| crystal | system | functional | remark | result |
|---|---|---|---|---|
| rearrangement cyclo[C(CF3)CHC(CF3)OSiO]* → SiOC(CF3)(CHC(CF3)(O))* on Ir (111) | - | harmonic transition-state theory on optB88-vdW//rev-vdW-DF2 | the same calculation in rev-vdW-DF2 missed its lab check on barriers | log₁₀ of the forward rate constant k_f (s⁻¹) at 200 °C 6.1; log₁₀ of the forward rate constant k_f (s⁻¹) at 300 °C 7.2; log₁₀ of the forward rate constant k_f (s⁻¹) at 400 °C 8.0; log10 k_r (s⁻¹) for the reverse reaction at 300 °C 10.2 |
| decomposition of HCHO* to CH2* + O* over Ru(0001) in the presence of coadsorbed cyclopentadienyl (Cp) at 1.9 nm⁻² | supercell area of 1.59 nm² | harmonic transition-state theory on r2SCAN+rVV10//rev-vdW-DF2 | the same calculation in rev-vdW-DF2 missed its lab check on clean surfaces' barriers | log₁₀ of the forward rate constant k_f (s⁻¹) at 200 °C 1.5; log₁₀ of the forward rate constant k_f (s⁻¹) at 300 °C 3.5; log₁₀ of the forward rate constant k_f (s⁻¹) at 400 °C 5.0; log10 k_b (s⁻¹ per site, unit coverages) at 300 °C -5.7 |
| reaction Rh(EtCp)(cod)* + O* → Rh(cyclo[CH2CH2CHCHCH2CHCHCH])(EtCp)* + OH* on Rh(211) precovered with 7.9 O per nm² | 1.78 nm² cell, cod: 1,5-cyclooctadiene | harmonic transition-state theory on optB88-vdW//rev-vdW-DF2 | the same calculation in rev-vdW-DF2 missed its lab check on clean surfaces' barriers; the layer rearranges into a higher form than its reference, and a lower one may exist; may be too fast, as any rise to the separated fragments isn't counted | log10(k_f/s⁻¹) at 200 °C, per site at unit coverages -0.5; log10(k_f/s⁻¹) at 300 °C, per site at unit coverages 1.7; log10(k_f/s⁻¹) at 400 °C, per site at unit coverages 3.3 |
| cyclo[CH(SiCl)CHCHCHCH]* → cyclo[CH(Si)CHCHCHCH]* + Cl* over Si-terminated HfSi(210) in the b < c < a axis setting | - | harmonic transition-state theory on optB88-vdW//rev-vdW-DF2 | the same calculation in rev-vdW-DF2 missed its lab check on barriers | log₁₀ of the forward rate constant k_f (s⁻¹) at 200 °C 10.6; log₁₀ of the forward rate constant k_f (s⁻¹) at 300 °C 11.0; log₁₀ of the forward rate constant k_f (s⁻¹) at 400 °C 11.2; log10 k_b (s⁻¹ per site, unit coverages) at 300 °C 12.0 |
| reaction Al(CH3)2Cl* → Al(CH3)2* + Cl* on Al-terminated D023-ZrAl3(110) | - | harmonic transition-state theory on rev-vdW-DF2 | this method missed its lab check on barriers | log₁₀ of the forward rate constant k_f (s⁻¹) at 200 °C 11.6; log₁₀ of the forward rate constant k_f (s⁻¹) at 300 °C 11.8; log₁₀ of the forward rate constant k_f (s⁻¹) at 400 °C 11.9; log10 k_b (s⁻¹ per site, unit coverages) at 300 °C 11.5; log10 of the reactive uptake coefficient per gas-surface collision at T = 300 °C 0.0 |
| the reaction BOC(CH3)(CHC(CH3)(O))* → acac* + B* on Mo(111) | acac: acetylacetonate | harmonic transition-state theory on optB88-vdW//rev-vdW-DF2 | the same calculation in rev-vdW-DF2 missed its lab check on barriers | log₁₀ of the forward rate constant k_f (s⁻¹) at 200 °C 4.1; log₁₀ of the forward rate constant k_f (s⁻¹) at 300 °C 5.6; log₁₀ of the forward rate constant k_f (s⁻¹) at 400 °C 6.7; log10 k_b (s⁻¹ per site, unit coverages) at 300 °C 3.8 |
| elementary step MoBr4(ads) + Si(ads) → MoBr3(ads) + SiBr(ads) on Si-terminated tetragonal MoSi2(112) at a precoverage of 16.9 Si nm⁻² | supercell area of 1.24 nm² | harmonic transition-state theory on RPBE//rev-vdW-DF2 | the surface itself rearranges; the layer rearranges into a lower form than its reference; an adsorbed state may be short-lived; the layer has a lower arrangement that the search missed; may be too fast, as any rise to the separated fragments isn't counted | log10(k_f/s⁻¹) at 200 °C, per site at unit coverages 11.9; log10(k_f/s⁻¹) at 300 °C, per site at unit coverages 12.0; log10(k_f/s⁻¹) at 400 °C, per site at unit coverages 12.1 |
| bond-breaking step that turns adsorbed RuH(PF3)4 into adsorbed Ru(PF3)4 plus hydrogen adatom on Al/Ru-terminated RuAl(110) | - | harmonic transition-state theory on optB88-vdW//rev-vdW-DF2 | the same calculation in rev-vdW-DF2 missed its lab check on barriers; the barrier may be too low, as DFT didn't follow the whole path | log₁₀ of the forward rate constant k_f (s⁻¹) at 200 °C 10.6; log₁₀ of the forward rate constant k_f (s⁻¹) at 300 °C 11.0; log₁₀ of the forward rate constant k_f (s⁻¹) at 400 °C 11.3; log10 k_b (s⁻¹ per site, unit coverages) at 300 °C 7.2 |
| splitting of chemisorbed CHNH2 into adsorbed CHNH and a hydrogen adatom on Al-terminated Ni2Al3(10-11) | - | harmonic transition-state theory on optB88-vdW//rev-vdW-DF2 | the same calculation in rev-vdW-DF2 missed its lab check on barriers | log₁₀ of the forward rate constant k_f (s⁻¹) at 200 °C 4.0; log₁₀ of the forward rate constant k_f (s⁻¹) at 300 °C 5.6; log₁₀ of the forward rate constant k_f (s⁻¹) at 400 °C 6.8; log10 k_b (s⁻¹ per site, unit coverages) at 300 °C -3.7 |
| reaction Al(CH3CH(CH2)CH3)2* + Ti(N(CH3)2)2Cl2* → Al(CH3CH(CH2)CH3)2Cl* + Ti(N(CH3)2)2Cl* on Al-terminated Al3Ti(110) | - | harmonic transition-state theory on r2SCAN+rVV10//rev-vdW-DF2 | the same calculation in rev-vdW-DF2 missed its lab check on barriers; may include the slab's own magnetism; close to its periodic image, so may depend on the cell's size; only an estimate, as no saddle converged | log10(k_f/s⁻¹) at 200 °C, per site at unit coverages 5.3; log10(k_f/s⁻¹) at 300 °C, per site at unit coverages 6.7; log10(k_f/s⁻¹) at 400 °C, per site at unit coverages 7.6; log10 k_b (s⁻¹ per site, unit coverages) at 300 °C 5.7 |